Simulation summary

| compound | symmetry | functional | remark | result |
|---|---|---|---|---|
| PbThF₆ | P-62c | r2SCAN+rVV10 | - | cell volume per atom 15.8 Å³ per atom |
| BaNiGe₃ | I4mm | r2SCAN meta-GGA | - | G 46 GPa; elastic modulus 115 GPa |
| Ca₂WPN₅ | P2 | DFT (PBEsol) | - | magnetic moment per atom 0.00 Bohr magnetons per atom |
| La₂Co₃Te | R-3m | r2SCAN meta-GGA | - | crystallographic density Dx 6.48 g/cm³; E_coh 4.60 eV per atom; density of states at the Fermi energy 0.56 per eV per atom |
| YPtSn | P-62m | r2SCAN meta-GGA | - | cell volume per atom 21.6 Å³ per atom |
| OsO₂(OH)₂ | P2₁/c | r2SCAN meta-GGA | - | cell volume per atom 9.5 Å³ per atom |
| ScVO3 | Cc | r2SCAN meta-GGA | the magnetic order is undecided | magnetic moment per atom 0.00 Bohr magnetons per atom |
| Cu₂ZnTcO₆ | Cmmm | r2SCAN meta-GGA | - | E_form -0.93 eV per atom |
| SrHfBiN | P4/nmm | HSE06 hybrid DFT | - | cell volume per atom 26.1 Å³ per atom |
| CsH3IF3 | R3 | DFT (PBE) | - | crystallographic density Dx 2.53 g/cm³; energy above the convex hull of competing phases 14 meV/atom; E_coh 3.12 eV per atom |
| Rb₃Au₃P₂ | R-3m | HSE06 hybrid DFT | - | calculated direct gap Eg^dir 1.86 eV |
| RbAuI₄ | P2₁/c | HSE06 hybrid DFT | - | magnetic moment per atom 0.00 Bohr magnetons per atom |
| VAs₂ | C2/m | derived from the RPA on formation and cohesion (on PBEsol's orbitals) | - | compound formation energy per arsenic atom in the random phase approximation -0.70 eV |
| TiNi₃ | R-3m | DFT (PBE) | - | crystallographic density Dx 7.90 g/cm³; energy above the convex hull of competing phases 4 meV/atom; E_coh 5.37 eV per atom; density of states at the Fermi energy 0.28 per eV per atom |
| CoBrCl | I2₁2₁2₁ | r2SCAN+U+rVV10 | - | E_form -0.81 eV per atom |
| RhNbO₄ | C2/m | HSE06 hybrid DFT | - | calculated direct gap Eg^dir 2.28 eV |